Calculated properties

When Ga substituting for Sn in K2NbSnO6 [Fm-3m] (1 in 4) is calculated with HSE06 hybrid DFT, the substitution energy is 2.4 eV.